At the the study of a defect (r²SCAN, against HSE06's band edges) level, Cd on Ga's site in beta-Ga2O3 [C2/m] shows a defect's formation energy in mid-gap, under the growth that favours it of 1.76 eV.

At the the study of a defect (r²SCAN, against HSE06's band edges) level, Cl in an interstitial position (Cl_i) in ordered Ga1.75Al0.25O3 [P-1, triclinic] shows a defect's formation energy in mid-gap, under the growth that favours it of 5.38 eV and an interstitial's formation energy in mid-gap, from its element of 4.18 eV.

At the the study of a defect (r²SCAN, against HSE06's band edges, with one trapped carrier's self-interaction removed) level, a Sc dopant on a Si site (Sc_Si) in SiO2 [Ibam, orthorhombic] shows a defect's formation energy in mid-gap, under the growth that favours it of 1.97 eV.

According to the study of a defect (r²SCAN, against HSE06's band edges), Cl in an interstitial position (Cl_i) in Sn3GeO5 [P21, monoclinic] has a defect's formation energy in mid-gap, under the growth that favours it of 1.91 eV and a mid-gap cost of interstitial Cl from its element of 0.19 eV.

At the the study of a defect (r²SCAN, against HSE06's band edges) level, F in an interstitial position (F_i) in WIn2O6 [P212121, orthorhombic] shows a defect's formation energy in mid-gap, under the growth that favours it of 2.37 eV and an interstitial's formation energy in mid-gap, from its element of -0.46 eV.

According to the study of a defect (r²SCAN+rVV10, against HSE06's band edges), Zn in an interstitial position (Zn_i) in ordered Sn0.25Ge0.75Te [R3m, rhombohedral] has a defect's formation energy in mid-gap, under the growth that favours it of 2.42 eV and an interstitial's formation energy in mid-gap, from its element of 1.49 eV.

According to the study of a defect (r²SCAN, against HSE06's band edges, with one trapped carrier's self-interaction removed), a Cd dopant on an Al site (Cd_Al) in ordered Ga0.125Al0.875N [Cm, monoclinic] has a defect's formation energy in mid-gap, under the growth that favours it of 2.93 eV.

At the the study of a defect (r²SCAN+rVV10, against HSE06's band edges) level, a Mg dopant on a Sc site (Mg_Sc) in Sc3LaTe6 [P21/m, monoclinic] shows a defect's formation energy in mid-gap, under the growth that favours it of 0.09 eV.

According to the study of a defect (r²SCAN, against HSE06's band edges), Au in an interstitial position (Au_i) in MgSiAsP [I212121, orthorhombic] has a defect's formation energy in mid-gap, under the growth that favours it of 1.35 eV and an interstitial's formation energy in mid-gap, from its element of 1.16 eV.

According to the study of a defect (r²SCAN, against HSE06's band edges), N in an interstitial position (N_i) in rutile SnO2 has a defect's formation energy in mid-gap, under the growth that favours it of 6.08 eV and an interstitial's formation energy in mid-gap, from its element of 5.05 eV.

At the the study of a defect (r²SCAN, against HSE06's band edges) level, Co in an interstitial position (Co_i) in Sn2Be2AsP3 [C2, monoclinic] shows a defect's formation energy in mid-gap, under the growth that favours it of 2.55 eV and an interstitial's formation energy in mid-gap, from its element of 1.97 eV.

According to the study of a defect (r²SCAN+rVV10, against HSE06's band edges), Na in an interstitial position (Na_i) in HgAg2SiSe3S [Cm, monoclinic] has a defect's formation energy in mid-gap, under the growth that favours it of 0.73 eV and an interstitial's formation energy in mid-gap, from its element of -1.38 eV.

According to the study of a defect (r²SCAN, against HSE06's band edges), Zn in an interstitial position (Zn_i) in Ta2Ca3O8 [I41/a, tetragonal] has a defect's formation energy in mid-gap, under the growth that favours it of 1.45 eV and an interstitial's formation energy in mid-gap, from its element of 1.45 eV.

At the the study of a defect (r²SCAN+rVV10, against HSE06's band edges) level, In on Si's site in Ag2HgSiTe2Se2 [C2] shows a defect's formation energy in mid-gap, under the growth that favours it of 0.27 eV.

According to the study of a defect (r²SCAN, against HSE06's band edges), a Ga dopant on an As site (Ga_As) in Be2Ge2As3P [C2, monoclinic] has a defect's formation energy in mid-gap, under the growth that favours it of 1.91 eV and a defect's formation energy in mid-gap on its cheapest site, under the growth that favours it of 1.91 eV.

At the the study of a defect (r²SCAN, against HSE06's band edges) level, Al in an interstitial position (Al_i) in dolomite-type SrSnB2O6 shows a defect's formation energy in mid-gap, under the growth that favours it of 3.53 eV and an interstitial's formation energy in mid-gap, from its element of -0.43 eV.